We ran HSE06 on the C_O–V_O complex in alpha-Al2O3 [R-3c] (spin-polarized, total moment 1 μB at charge state +3 and 0 μB at charge state +2) (remark: it has rearranged away from the named sites; one charge is never the lowest (negative U); such values missed their lab check) and found that its emission bandwidth at 0 K for electron capture by a center of charge +3 is 0.80 eV.
When Pb on Ga's site in beta-Ga2O3 [C2/m] (on the Ga site with 6 O neighbours at a mean 2.00 Å, net spin 1 μB at charge 0 and 0 μB at charge -1) is calculated with HSE06 (remark: one charge is never the lowest (negative U); the host also self-traps holes; such values missed their lab check), the PL FWHM (0 K, hole capture, initial charge -1) is 0.52 eV.
When the point defect Be_B in h-BN [P6_3/mmc] (spin-polarized, total moment 1 μB at charge state 0 and 0 μB at charge state -1) is calculated with HISS (remark: such values missed their lab check), the emission bandwidth at 0 K for electron capture by a center of charge 0 is 0.68 eV.
We ran DD-r2SCAN on the point defect F_O in HfO4Zr [Pc] (O site, CN = 1 Hf + 2 Zr, ⟨d⟩ = 2.11 Å, M = 0 μB (q = +1) and 1 μB (q = 0), metastable geometry for q = +1) (remark: the host also self-traps holes; such values missed their lab check) and found that its PL FWHM (0 K, hole capture, initial charge 0) is 0.57 eV.
We ran HSE06 on Ca on Hf's site next to interstitial H in monoclinic HfO2 [P21/c] (net spin 1 μB at charge -2 and 0 μB at charge -3, in a metastable form at charge -2) (remark: one charge is never the lowest (negative U); the pair isn't bound at some charges; the host also self-traps holes; such values missed their lab check) and found that its PL FWHM (0 K, hole capture, initial charge -3) is 0.53 eV.
We ran DD-r2SCAN on the point defect Mn_In in c-In2O3 (In site type: 6 × O at mean 2.19 Å, spin polarization 3 μB at q = +1 and 4 μB at q = 0, metastable minimum used for q = +1) (remark: the host also self-traps holes; such values missed their lab check) and found that its PL FWHM (0 K, hole capture, initial charge 0) is 0.46 eV.
We ran r²SCAN on the point defect P_N in AlN (spin-polarized, total moment 1 μB at charge state +3 and 0 μB at charge state +2) (remark: the same atoms are lower as another defect; one charge would lose its carrier to a band; such values missed their lab check) and found that its emission bandwidth at 0 K for electron capture by a center of charge +3 is 0.56 eV.
When the As_Si–Zn_Si complex in Si (spin-polarized, total moment 1 μB at charge state 0 and 0 μB at charge state -1) is calculated with HSE06 (remark: such values missed their lab check), the emission bandwidth at 0 K for electron capture by a center of charge 0 is 0.15 eV.
We ran r²SCAN on the point defect Ge_P in GaP (spin-polarized, total moment 1 μB at charge state 0 and 0 μB at charge state -1) (remark: depends on the cell's size; such values missed their lab check) and found that its emission bandwidth at 0 K for electron capture by a center of charge 0 is 0.13 eV.
We ran r²SCAN on the Mg_Ga–Zn_Ga complex in GaN (spin-polarized, total moment 1 μB at charge state -1 and 0 μB at charge state -2) (remark: the pair isn't bound at some charges; such values missed their lab check) and found that its emission bandwidth at 0 K for electron capture by a center of charge -1 is 0.34 eV and its PL FWHM (0 K, hole capture, initial charge -2) is 0.29 eV.
When C on As's site next to a vacancy of As in zinc-blende GaAs [F-43m] (net spin 0 μB at charge 0 and 1 μB at charge -1, in a metastable form at charge 0) is calculated with r²SCAN (remark: one charge is never the lowest (negative U); such values missed their lab check), the PL FWHM (0 K, hole capture, initial charge -1) is 0.12 eV.
We ran HISS on the point defect Sb_La in hexagonal La2O3 (spin magnetic moments of 0 and 1 μB in charge states +2 and +1, respectively, metastable in charge state +2) (remark: one charge is never the lowest (negative U); the host also self-traps holes; such values missed their lab check) and found that its PL FWHM (0 K, hole capture, initial charge +1) is 0.47 eV.
We ran HSE06 on the Al_Si–Si_N complex in β-N4Si3 (3-fold Si-coordinated N site, mean distance 1.73 Å, total magnetic moment 0 μB for q = +2 and 1 μB for q = +1) (remark: it has rearranged away from the named sites; one charge is never the lowest (negative U); such values missed their lab check) and found that its emission bandwidth at 0 K for electron capture by a center of charge +2 is 0.52 eV.
When the C_Si–P_Si complex in 4H-CSi [P6_3mc] (both defects at cubic (k) sites of the Si sublattice, net magnetic moment 1 μB when the charge is 0 and 0 μB when it is -1) is calculated with HISS (remark: one charge is never the lowest (negative U); such values missed their lab check), the PL FWHM (0 K, hole capture, initial charge -1) is 0.67 eV.
We ran HSE06 on the point defect Mn_Zr in monoclinic O2Zr (spin-polarized, total moment 1 μB at charge state +2 and 2 μB at charge state +1) (remark: the spin is unsure; may be a broken-symmetry spin state; such values missed their lab check) and found that its emission bandwidth at 0 K for electron capture by a center of charge +2 is 0.48 eV.
We ran HSE06 on the point defect V_As in AlAs (spin-polarized, total moment 0 μB at charge state +3 and 1 μB at charge state +2) (remark: one charge is never the lowest (negative U); such values missed their lab check) and found that its emission bandwidth at 0 K for electron capture by a center of charge +3 is 0.16 eV.